First-principles data

With r²SCAN, we obtain for In6N4PAs (No. 156) (+1% isotropic strain within the (0001) plane) an average volume per atom of 19.2 Å3/atom.

Calculations on Zn2Pd6B (Fm-3m) with mBEEF yield an average volume per atom of 13.9 Å3/atom.

Calculations on stannite SnCu2BeS4 with B3LYP yield an average volume per atom of 19.5 Å3/atom.

Calculations on TiZr4O5 (No. 12) with SevenNet-0 (machine-learned potential) yield an average volume per atom of 13.3 Å3/atom.

Calculations on Zr2NbMo3 (R-3m) with PET-MAD-S 1.6 (machine-learned potential) yield an average volume per atom of 18.9 Å3/atom.

With PBEsol, we obtain for CSi5 (No. 155) an average volume per atom of 16.1 Å3/atom.

Calculations on Pt5IrWTa (No. 38) with r²SCAN yield an average volume per atom of 15.3 Å3/atom.

With HSE06, we obtain for Sr2LaInTe4 (P2/m) an average volume per atom of 37.0 Å3/atom.

With r²SCAN, we obtain for Ti3Pd5 (P4/mmm) (+2.4% uniaxial strain along [100]) an average volume per atom of 15.4 Å3/atom.

With PET-OMAD-S (machine-learned potential), we obtain for TaMoN2 (Pmm2) (Pmm2 order with 33% unlike pairs) an average volume per atom of 10.3 Å3/atom.

Calculations on NiPt3S8 (No. 166) with r²SCAN+D3(BJ) yield an average volume per atom of 19.1 Å3/atom.

With rVV10, we obtain for Nb2PdS6 (No. 12) (P = 1.5 GPa) an average volume per atom of 19.3 Å3/atom.

Calculations on HgZn2Te3 (No. 1) (uniaxially strained by +2.4% along [001]) with r²SCAN yield an average volume per atom of 28.0 Å3/atom.

With r²SCAN, we obtain for SrGeBr6 (No. 225) an average volume per atom of 41.8 Å3/atom.

Calculations on CrAu3 (Pm-3m) (-2% biaxial strain in the (001) plane) with LDA yield an average volume per atom of 15.9 Å3/atom.

Calculations on Ag2Cu3Ru4 (No. 44) with PET-OMat-S (machine-learned potential) yield an average volume per atom of 14.1 Å3/atom.

Calculations on B2PAs (P3m1) (-1.2% biaxial strain in the (0001) plane) with PBEsol yield an average volume per atom of 12.3 Å3/atom.

Calculations on PdPtNi4Mn2 (No. 47) (+1.5% isotropic strain within the (001) plane) with PBEsol yield an average volume per atom of 12.2 Å3/atom.

With PBEsol, we obtain for LuYN2 (No. 164) an average volume per atom of 13.7 Å3/atom.

With r²SCAN, we obtain for Ca2SeF2 (No. 164) an average volume per atom of 18.4 Å3/atom.

Calculations on RbCdCl2Br (P4/mmm) with r²SCAN+D3(BJ) yield an average volume per atom of 29.4 Å3/atom.

With HSE06, we obtain for Nb2Mg2O7 (No. 12) an average volume per atom of 13.4 Å3/atom.

With PBEsol, we obtain for Pb2CGe (R3m) (+1.5% uniaxial strain along [0001]) an average volume per atom of 24.9 Å3/atom.

With PBEsol, we obtain for Cu3SbTe4 (I-42m) (+3% biaxial strain in the (001) plane) an average volume per atom of 27.6 Å3/atom.

Calculations on NiSrGe2 (No. 63) (+2.4% isotropic strain within the (010) plane) with r²SCAN yield an average volume per atom of 20.3 Å3/atom.

With PBEsol, we obtain for In2NiZr6 (No. 189) an average volume per atom of 20.9 Å3/atom.

Calculations on Ga6IrBa (No. 123) with r²SCAN yield an average volume per atom of 20.0 Å3/atom.

With r²SCAN+D3(BJ), we obtain for O (P42/mnm) (at 3 GPa) (remark: doubtful: two programs disagree under rVV10) an average volume per atom of 13.6 Å3/atom.

Calculations on Cd4SSe2Te (No. 25) (P = 2 GPa) with PET-MAD-S 1.6+D3(BJ) (machine-learned potential) yield an average volume per atom of 27.8 Å3/atom.

Calculations on Hg2Cd2MgTe5 (No. 12) with PBEsol yield an average volume per atom of 27.0 Å3/atom.

Calculations on V2Ca3O7 (No. 139) with PET-OMat-S (machine-learned potential) yield an average volume per atom of 12.1 Å3/atom.

With PET-MAD-S 1.6 (machine-learned potential), we obtain for Sc3Ga2InN6 (No. 38) an average volume per atom of 12.8 Å3/atom.